First-principles data

When trigonal InAlW₂O₈ [P-3m1] is calculated with r²SCAN, the density is 5.39 g/cm³, the energy above competing phases is 77 meV/atom and the cohesive energy is 6.04 eV/atom.

We ran optB86b-vdW on YAlSi [Cmcm] and found that its density is 4.08 g/cm³ and its states at Fermi level is 0.30 per eV per atom.